At the r2SCAN+rVV10 level, zinc blende AlN with Sr on 12.5% of the cation sites and Hf on 12.5% of the cation sites (stress-free, one quasi-random Al36Sr6Hf6N48 cell) shows a Q_Bader(Al), mean of 2.48 e, a Q_Bader(Hf), mean of 2.28 e, a Q_Bader(Sr), mean of 1.40 e and a Q_Bader(N), mean of -2.32 e.

At the r2SCAN+rVV10 level, rock salt Al0.75Sc0.25N with Ca on 8.33% of the cation sites and Hf on 8.33% of the cation sites (stress-free, one quasi-random Al28Sc12Hf4Ca4N48 cell) shows a Q_Bader(Al), mean of 2.51 e, a Q_Bader(Sc), mean of 1.89 e, a Q_Bader(Ca), mean of 1.38 e, a Q_Bader(Hf), mean of 2.40 e and a Q_Bader(N), mean of -2.25 e.

At the r2SCAN+rVV10 level, Zr-doped layered hexagonal AlN with charge-compensating cation vacancies (Zr on 6.25%, vacancies on 2.08% of cation sites), layers held flat (clamped to the wurtzite phase's (0001) plane at -3% biaxial strain, one quasi-random Al44Zr3N48 cell) shows a Q_Bader(Al), mean of 2.52 e, a Q_Bader(Zr), mean of 2.30 e and a Q_Bader(N), mean of -2.46 e.

According to r2SCAN+rVV10, layered hexagonal (held flat) AlN with Y on 8.33% of the cation sites, with the dopants filling adjacent basal planes in turn (stress-free, Al44Y4N48 cell) has a Q_Bader(Al), mean of 2.52 e, a Q_Bader(Y), mean of 1.94 e and a Q_Bader(N), mean of -2.47 e.